At the HSE06 level, neutral antisite Sn on the Y sublattice in Y4Sn3 (I-43d) (28-atom simulation cell) shows a near-Fermi-level density of states (DOS, window half-width ≈ 0.4 eV) of 0.279 states/eV per atom.
According to PBEsol, a neutral Cu interstitial in MoZnInF6 (P312) (27-atom cell) has a total spin moment per cell of 10 μ_B and a highest spin moment of any atom of 1.919 μ_B.
According to r2SCAN+rVV10, a neutral vacant Al site in VAl2Cl8 (C2/c) (supercell size: 44 atoms, reference: pure elements) (remark: doubtful: it includes the strain energy of another functional's geometry) has an energy of formation of 4.56 eV.
At the HSE06 level, a neutral Au interstitial in Sr2Au4InGa3 (P-4m2) (supercell size: 30 atoms, reference: pure elements) (remark: doubtful: it includes the strain energy of another functional's geometry) shows an energy of formation of 0.90 eV.
At the revTPSS level, neutral antisite P on the Al sublattice (site 1 of 2) in In3GaAl2P6 (Pm) (supercell size: 24 atoms, reference: pure elements) (remark: doubtful: it includes the strain energy of another functional's geometry) shows an energy of formation of 3.10 eV.
According to HSE06, the (10-11) surface of NaMnCl3 (R-3) (10.8 Å film) has an EA of 2.08 eV.
At the SOGGA level, Rh at the vanadium position in VPd3 (Pm-3m) (site fraction 1/8) shows a near-Fermi-level density of states (DOS, window half-width ≈ 0.4 eV) of 1.095 states/eV per atom, a spin polarization near the Fermi level of 42.43 % and a highest spin moment of any atom of 1.247 μ_B.
According to HSE06, a neutral Cu vacancy in MgScNiCu (F-43m) (32-atom cell, from the pure elements) (remark: doubtful: it includes the strain energy of another functional's geometry) has an energy of formation of 0.56 eV.